| compound | symmetry | system | method | defect bond length d_P-O (shortest) [Å] | total spin moment m_spin [μ_B] |
|---|---|---|---|---|---|
| α-quartz SiO2 | P3221 | Mg on Si's site next to P on Si's site, charge -1, C1 symmetry | DFT-r2SCAN | 1.469 | 0 |